Crystal & System & Functional & Remark & Mass-weighted displacement ΔQ between the charge states (0/-1) [amu^½ Å] & Largest displacement of an atom between the charge states (0/-1) [Å] \\
\hline
monoclinic hafnium oxide & interstitial hydrogen, M_tot = 1 μ_B at q = 0, M_tot = 0 μ_B at q = -1 & DFT (r2SCAN) & one charge is never the lowest (negative U) & 3.58 & 0.52 \\